[r2SCAN meta-GGA] Zn₂SnO₄ (P₄₁₂₂) with Ta at 6.25% of the Sn positions and a dopant density of 7.7×10^20 cm^-3, non-SOC calculation, ordered array of neutral impurities, host at its undoped r2SCAN lattice constants (remark: not checked against measurements): mean energy of the Ta d level in the conduction band (above the valence band edge) = 4.16 eV, bottom of the Ta d level in the conduction band (above the valence band edge) = 3.85 eV, top of the Ta d level in the conduction band (above the valence band edge) = 4.51 eV, filling of the Ta d level in the conduction band = 0.0 %, share on Ta of the Ta d level in the conduction band = 59 %